Computed values

According to r2SCAN, Mo2RuCu [Cmmm, no. 65] has a computed VBM–CBM gap of 0.00 eV.
According to HSEsol, CdI2-type VTe2 has a computed VBM–CBM gap of 0.00 eV.
At the MS0 level, VRu5 [Cmmm, no. 65] shows a computed VBM–CBM gap of 0.00 eV.
According to M06-SX, InAlCl6 [C2, no. 5] has a computed VBM–CBM gap of 5.72 eV.